DFT results

Cu4MoWSe8 (space group I-4m2) / HSE06 (remark: doubtful: it includes the strain energy of another functional's geometry) / enthalpy of mixing ΔH_mix from the P-42m end members Cu2MoSe4 and Cu2WSe4 0.086 meV per atom